DFT results

formula; system; theory; remark; log₁₀(k_TST/s⁻¹) per bond (80 °C, [etchant] = 1 M)
the aqueous cleavage of the Si-Si bond of SiF3-SiH2CH3 (a cluster model of carbon-doped silicon) by OH⁻; 3 further explicit waters, etchant at 1 mol/L, associative path; r2SCAN-D4/SMD//B3LYP-D4; "this method missed its lab check; the change with temperature is unreliable"; -0.4